We ran r2SCAN on a-GeSeS (atomic ratio Ge:Se:S = 18:24:58) (remark: a learned potential made the glass) and found that its static dielectric constant ε0 is 6.28.
When a-SiC:H (29 at.% Si, 37 at.% C and 34 at.% H, 2.039 g/cc) is calculated with r2SCAN (remark: a learned potential made the glass), the static dielectric constant ε0 is 6.57.